Simulation summary

With r2SCAN+U, we obtain for TiFeLi$_{2}$O$_{4}$ [No. 8] a shear modulus μ of 77 GPa and an E-modulus of 187 GPa.
With r²SCAN, we obtain for Fe$_{3}$Th$_{7}$ [No. 186] a shear modulus μ of 18 GPa and an E-modulus of 48 GPa.
With r²SCAN, we obtain for BiHf$_{3}$N [No. 63] (NM calculation) a shear modulus μ of 40.7 GPa and an E-modulus of 109 GPa.
Calculations on SnTi$_{3}$ [No. 223] with PBE yield a shear modulus μ of 33 GPa and an E-modulus of 91 GPa.